Calculated properties

Crystal & Space group & System & Functional & Remark & Result \\
\hline
PS$_{2}$Sc$_{4}$Si & Fmmm & - & BEEF-vdW & - & density of states within about 0.4 eV of the Fermi level 0.288 states/eV per atom \\
Ag4Co3IrTe8 & R-3m & -1% biaxial strain in the (0001) plane & DFT-r2SCAN & - & density of states within about 0.4 eV of the Fermi level 0.312 states/eV per atom; energy relative to the unstrained cell 1.885 meV/atom; mean in-plane stress, positive in tension -1.140 GPa \\
S$_{5}$Se$_{2}$TeZr$_{4}$ & P3m1 & - & DFT (LDA) & doubtful: the average over energy may be far from the value at the Fermi level itself, and can even change the other way & density of states within about 0.4 eV of the Fermi level 0.498 states/eV per atom \\
Nb$_{10}$Pb$_{7}$ & P-31m & - & DFT-HSE06 & - & density of states within about 0.4 eV of the Fermi level 0.473 states/eV per atom \\
HfTa2C & Cmmm & Cmmm order with 67% unlike pairs & BEEF-vdW & - & density of states within about 0.4 eV of the Fermi level 0.506 states/eV per atom \\
Al2TiN3 & Cmmm & - & WC & - & density of states within about 0.4 eV of the Fermi level 0.194 states/eV per atom \\
SSeSi$_{2}$Y$_{4}$ & R3m & - & DFT-r2SCAN & - & density of states within about 0.4 eV of the Fermi level 0.328 states/eV per atom \\
Bi$_{2}$Ge$_{3}$Te$_{6}$ & R3m & pressure: 2 GPa & DFT-HSE06 & - & density of states within about 0.4 eV of the Fermi level 0.197 states/eV per atom \\
Ge$_{3}$Ni$_{6}$SiW$_{2}$ & I4mm & - & DFT-PBEsol & - & density of states within about 0.4 eV of the Fermi level 0.610 states/eV per atom \\
Co$_{4}$NbTa & P-3m1 & - & DFT-r2SCAN & - & density of states within about 0.4 eV of the Fermi level 1.196 states/eV per atom; spin polarisation near the Fermi level -16.03 %; largest spin moment on one atom 1.767 μB \\
Cs$_{2}$H$_{5}$Ni & P4/mmm & - & r2SCAN+rVV10 & - & density of states within about 0.4 eV of the Fermi level 0.112 states/eV per atom \\
Ta2CN & P-3m1 & - & WC & - & density of states within about 0.4 eV of the Fermi level 0.346 states/eV per atom \\
AsHg$_{2}$Sb$_{3}$Sn$_{2}$ & Amm2 & - & DFT-r2SCAN & - & density of states within about 0.4 eV of the Fermi level 0.225 states/eV per atom; energy relative to the C2 order 41.31 meV/atom \\
Mo$_{3}$Se$_{3}$Te$_{5}$V & P3m1 & pressure: 1.5 GPa & DFT-HSE06 & - & density of states within about 0.4 eV of the Fermi level 0.057 states/eV per atom; spin polarisation near the Fermi level 24.63 %; largest spin moment on one atom 1.366 μB \\
S$_{11}$SeTa$_{4}$ & Pm & - & SG4 & - & density of states within about 0.4 eV of the Fermi level 0.173 states/eV per atom \\
B$_{4}$FeNi$_{7}$ & Cmm2 & - & DFT-r2SCAN & - & density of states within about 0.4 eV of the Fermi level 0.625 states/eV per atom; spin polarisation near the Fermi level -17.58 %; largest spin moment on one atom 2.426 μB \\